Calculated properties

Calculations on Hf3CoNi2Al3 (#189) with r2SCAN yield an intraband plasma frequency of 3.42 eV, a Fermi velocity vF (rms) of 3.63 ×10⁵ m/s, a ρ0λ product of 15.7 ×10⁻¹⁶ Ω m², a lowest plasma frequency ωp of 2.00 eV, a ħω_p (max) of 5.20 eV and a ρ × λ (best axis) of 6.89 ×10⁻¹⁶ Ω m². With r2SCAN, we obtain for ScRu3Al2 (Cmmm) an intraband plasma frequency of 5.14 eV, a Fermi velocity vF (rms) of 4.18 ×10⁵ m/s, a ρ0λ product of 9.04 ×10⁻¹⁶ Ω m², a lowest plasma frequency ωp of 4.40 eV, a ħω_p (max) of 6.13 eV and a ρ × λ (best axis) of 6.93 ×10⁻¹⁶ Ω m². With r2SCAN, we obtain for YCoC2 (Cc) an intraband plasma frequency of 0.93 eV, a Fermi velocity vF (rms) of 1.48 ×10⁵ m/s, a ρ0λ product of 91.4 ×10⁻¹⁶ Ω m², a lowest plasma frequency ωp of 0.58 eV, a ħω_p (max) of 1.07 eV and a ρ × λ (best axis) of 69.1 ×10⁻¹⁶ Ω m². With r2SCAN, we obtain for AuPb2 (I4/mcm) an intraband plasma frequency of 5.77 eV, a Fermi velocity vF (rms) of 9.91 ×10⁵ m/s, a ρ0λ product of 15.1 ×10⁻¹⁶ Ω m², a lowest plasma frequency ωp of 5.42 eV, a ħω_p (max) of 5.93 eV and a ρ × λ (best axis) of 14.3 ×10⁻¹⁶ Ω m². Calculations on Ba6O3NF2 (C2/m) with r2SCAN yield an intraband plasma frequency of 2.73 eV, a Fermi velocity vF (rms) of 5.66 ×10⁵ m/s, a ρ0λ product of 38.1 ×10⁻¹⁶ Ω m², a lowest plasma frequency ωp of 2.56 eV, a ħω_p (max) of 2.96 eV and a ρ × λ (best axis) of 32.9 ×10⁻¹⁶ Ω m². With r2SCAN, we obtain for Y6Zn5Ge (#65) an intraband plasma frequency of 2.66 eV, a Fermi velocity vF (rms) of 2.71 ×10⁵ m/s, a ρ0λ product of 21.3 ×10⁻¹⁶ Ω m², a lowest plasma frequency ωp of 2.21 eV, a ħω_p (max) of 2.87 eV and a ρ × λ (best axis) of 18.3 ×10⁻¹⁶ Ω m². With r2SCAN, we obtain for Ca2NiCu (#11) an intraband plasma frequency of 3.79 eV, a Fermi velocity vF (rms) of 5.53 ×10⁵ m/s, a ρ0λ product of 19.9 ×10⁻¹⁶ Ω m², a lowest plasma frequency ωp of 2.60 eV, a ħω_p (max) of 4.88 eV and a ρ × λ (best axis) of 11.9 ×10⁻¹⁶ Ω m². With r2SCAN, we obtain for Rh3PdGe2 (#26) an intraband plasma frequency of 2.92 eV, a Fermi velocity vF (rms) of 2.75 ×10⁵ m/s, a ρ0λ product of 17.9 ×10⁻¹⁶ Ω m², a lowest plasma frequency ωp of 2.31 eV, a ħω_p (max) of 3.77 eV and a ρ × λ (best axis) of 12.0 ×10⁻¹⁶ Ω m². Calculations on PrPdGa (#62) with r2SCAN yield an intraband plasma frequency of 3.12 eV, a Fermi velocity vF (rms) of 3.63 ×10⁵ m/s, a ρ0λ product of 20.1 ×10⁻¹⁶ Ω m², a lowest plasma frequency ωp of 2.71 eV, a ħω_p (max) of 3.38 eV and a ρ × λ (best axis) of 17.1 ×10⁻¹⁶ Ω m². Calculations on Zr2IrCu (Pmc21) with r2SCAN yield an intraband plasma frequency of 2.89 eV, a Fermi velocity vF (rms) of 2.94 ×10⁵ m/s, a ρ0λ product of 18.7 ×10⁻¹⁶ Ω m², a lowest plasma frequency ωp of 2.18 eV, a ħω_p (max) of 3.46 eV and a ρ × λ (best axis) of 13.8 ×10⁻¹⁶ Ω m². Calculations on Ba4Ag3Au (#25) with r2SCAN yield an intraband plasma frequency of 3.56 eV, a Fermi velocity vF (rms) of 4.84 ×10⁵ m/s, a ρ0λ product of 19.9 ×10⁻¹⁶ Ω m², a lowest plasma frequency ωp of 2.67 eV, a ħω_p (max) of 4.30 eV and a ρ × λ (best axis) of 13.9 ×10⁻¹⁶ Ω m². With r2SCAN, we obtain for ScCu2In (#194) an intraband plasma frequency of 4.23 eV, a Fermi velocity vF (rms) of 4.37 ×10⁵ m/s, a ρ0λ product of 13.4 ×10⁻¹⁶ Ω m², a lowest plasma frequency ωp of 3.70 eV, a ħω_p (max) of 4.47 eV and a ρ × λ (best axis) of 12.4 ×10⁻¹⁶ Ω m². With r2SCAN, we obtain for LaScNi2Al4 (Amm2) an intraband plasma frequency of 3.37 eV, a Fermi velocity vF (rms) of 3.47 ×10⁵ m/s, a ρ0λ product of 17.5 ×10⁻¹⁶ Ω m², a lowest plasma frequency ωp of 2.63 eV, a ħω_p (max) of 3.90 eV and a ρ × λ (best axis) of 13.7 ×10⁻¹⁶ Ω m². With r2SCAN, we obtain for Zr5GeBi3 (P63/mcm) an intraband plasma frequency of 2.58 eV, a Fermi velocity vF (rms) of 3.32 ×10⁵ m/s, a ρ0λ product of 27.1 ×10⁻¹⁶ Ω m², a lowest plasma frequency ωp of 2.25 eV, a ħω_p (max) of 3.15 eV and a ρ × λ (best axis) of 18.7 ×10⁻¹⁶ Ω m². With r2SCAN, we obtain for Ca2AgGa7 (#99) an intraband plasma frequency of 5.12 eV, a Fermi velocity vF (rms) of 9.98 ×10⁵ m/s, a ρ0λ product of 19.6 ×10⁻¹⁶ Ω m², a lowest plasma frequency ωp of 1.60 eV, a ħω_p (max) of 6.16 eV and a ρ × λ (best axis) of 13.7 ×10⁻¹⁶ Ω m². With r2SCAN, we obtain for Ni4Pd5 (#71) an intraband plasma frequency of 5.54 eV, a Fermi velocity vF (rms) of 3.98 ×10⁵ m/s, a ρ0λ product of 9.00 ×10⁻¹⁶ Ω m², a lowest plasma frequency ωp of 4.96 eV, a ħω_p (max) of 6.17 eV and a ρ × λ (best axis) of 6.74 ×10⁻¹⁶ Ω m².